Simulation summary

| Crystal | Space group | System | Method | Remark | Result |
|---|---|---|---|---|---|
| Sc4N2Se3 | #12 | - | SevenNet-0 (machine-learned potential) | - | formation energy -1.77 eV atom⁻¹ |
| AlPb4Ca5 | #123 | at 2 GPa | r2SCAN+rVV10 | - | electronic density of states near the Fermi level (within about 0.2 eV) 0.342 states/eV per atom |
| NiRuSc2 | #123 | - | HSE06 | - | electronic density of states near the Fermi level (within about 0.2 eV) 0.309 states/eV per atom; average Fermi velocity 5.574 10⁵ m/s; shear modulus (VRH average) 67.55 GPa; VRH-averaged elastic modulus E 173.1 GPa; C11 259.2 GPa; C12 77.06 GPa |
| KRb5Ag2Br4 | C2/m | -2.25% uniaxial strain along [100], other dimensions held | r²SCAN | doubtful | harmonic average of the effective mass of holes over crystal directions 1.516 m_e |